Within TASK, an O vacancy near the interface of amorphous ZrO2 on amorphous Al2O3 (4.1 Å into the amorphous ZrO2 from interface 2, at a site bonded to 3 Zr) (remark: one site in one model; the glass itself may hold the carrier; not converged with the cell's size; a lower structure may be missing; the same calculation in HSE06 missed its lab check) is found to have a transition level above valence band of amorphous ZrO2 (+2/0) of 3.68 eV.